DFT results

| compound | space group | system | method | result | experiment |
|---|---|---|---|---|---|
| Hf3SnS8 | I-42m | - | SevenNet-l3i5 (machine-learned potential) | volume 21.0 Å³/atom | - |
| In3NPAs | P3m1 | - | LAK | density of states within about 0.2 eV of the Fermi energy 0.099 states/eV per atom | - |
| Ag1 Cu1 In1 | #74 | - | PW91 | density of states within about 0.2 eV of the Fermi energy 0.325 states/eV per atom | - |
| normal spinel MgGa2O4 | - | - | DFT (PBE) | volume 11.0 Å³/atom | - |
| Ca1 Ge4 S5 | #139 | - | vdW-DF-C09 | mh* (harmonic average over directions) 0.066 m₀ | - |
| Ge3 Se1 Te2 | #12 | at 4 GPa | DFT (r2SCAN) | lattice parameter a 7.023 Å; cell parameter along the b axis 12.17 Å; cell parameter along the c axis 7.012 Å; crystal density 6.493 g/cm³; mean nearest-neighbour (NN) spacing 2.823 Å; shortest bond length from Se to its first coordination sphere 2.794 Å | - |
| L10 NiFe | #123 | - | DFT (LDA) | density of states within about 0.2 eV of the Fermi energy 0.699 states/eV per atom; mean Fermi speed 4.093 10⁵ m/s; electron spin polarization in an energy window around EF -33.48 %; maximum site-projected spin moment 2.555 μB | Fe0.5Ni0.5 (alloy, Fm-3m): ordered moment 2.54 μB (single crystal, for Fe, 300 K, disordered, neutron scattering) |
| TiO2 | Fd-3m | +1.5% biaxial strain in the (001) plane | DFT (LDA) | calculated VBM–CBM gap 3.23 eV | unstrained TiO2 (phase not stated): band gap 3.2 eV |